{"compound": "cubic MgCuP", "space_group": "F-43m, no. 216", "system": "(110) face, 4.1 Å film", "method": "N12-SX", "theoretical band gap [eV]": 1.2}